Computed values

rev-vdW-DF2 run on CHCHCHCHCH adsorbate on CoSi2(111), Si-terminated (remark: this method missed its lab check) finished: ΔEf [CH4(g)/H2(g) reference] = 5.33 eV
r2SCAN+rVV10//rev-vdW-DF2 run on BC adsorbate on NbSi2(10-12), Si-terminated (remark: the same calculation in rev-vdW-DF2 missed its lab check) finished: formation energy referenced to gas-phase BH3, CH4 and H2 = 0.34 eV
RPBE//rev-vdW-DF2 run on CH2CHCH adsorbate on TaSi2(10-12), Si-terminated (remark: the same calculation in rev-vdW-DF2 missed its lab check) finished: ΔEf [CH4(g)/H2(g) reference] = 3.43 eV
optB88-vdW//rev-vdW-DF2 run on TaH2(NH3)Cp2 adsorbed on N-terminated ε-TaN(10-11) (remark: the same calculation in rev-vdW-DF2 missed its lab check) finished: formation energy referenced to solid Ta and gas-phase CH4, NH3 and H2 = 6.62 eV
rev-vdW-DF2 run on CH3CHC(O)CHCHCHCH on Ir(111) (remark: this method missed its lab check) finished: formation energy referenced to gas-phase CH4, H2O and H2 = 5.43 eV
rev-vdW-DF2 run on Zr(CH3NCH2)(N(CH3)2)2Cp adsorbed on Si-terminated ZrSi2(021) (axes c < a < b) (remark: this method missed its lab check) finished: formation energy referenced to solid Zr and gas-phase CH4, NH3 and H2 = 7.19 eV
hybrid DFT (HSE06) run on a-HfO2/a-In3GaZn2O8 interface with a nearby oxygen vacancy, a-HfO2 side, 4.4 Å from interface 1, site with 3 Hf nearest neighbors, Fermi level at the valence band maximum of a-In3GaZn2O8, O2 molecule reference (remark: one site in one model; the defect moves or rebonds away from this site; not converged with the cell's size; a lower structure may be missing; not checked against measurements) finished: ΔHf (q = +2) = -1.95 eV
r2SCAN+rVV10//rev-vdW-DF2 run on CH3N(CH3)CCH2 adsorbed on Al/Ni-terminated NiAl(110) (remark: the same calculation in rev-vdW-DF2 missed its lab check) finished: formation energy referenced to gas-phase CH4, NH3 and H2 = 4.21 eV
optB86b-vdW on r2SCAN geometries run on MoC [P-6m2, hexagonal], neutral Mo vacancy defect, Δμi ≤ 0 and vacancy E_f ≥ 0 as the only bounds on the rich limits, no limits from other compounds (remark: not checked against measurements) finished: defect formation energy (Mo-rich) = 6.09 eV, defect formation energy (C-rich) = 5.64 eV
rev-vdW-DF2 run on Co/Si-terminated CoSi(100) with adsorbed Co(PF3)2 (remark: this method missed its lab check; a bond is so stretched that an adsorbate may be little more than its pieces; some starts fell apart, so it may be short-lived) finished: formation energy referenced to solid Co and gas-phase HF, PH3 and H2 = -5.38 eV
RPBE//rev-vdW-DF2 run on NH2 adsorbed on Si-terminated Mo3Si(110) (remark: the same calculation in rev-vdW-DF2 missed its lab check) finished: ΔEf [NH3(g)/H2(g) reference] = -0.39 eV
HSE06 (relaxed in HSE06) run on nitrogen-on-oxygen substitutional defect in amorphous indium-gallium-zinc oxide (In:Ga:Zn molar ratio of 2:2:1), for EF at the conduction band minimum and ½N2 and ½O2 reservoirs, at the oxygen site formerly bound to gallium at 1.83 and 1.87 Å and indium at 2.19 Å (remark: a learned potential made the glass; not checked against measurements, and a related check on crystals missed; one site in one model) finished: charged-state formation energy (q = +1) = 5.98 eV, charged-state formation energy (q = 0) = 5.06 eV, charged-state formation energy (q = -1) = 4.27 eV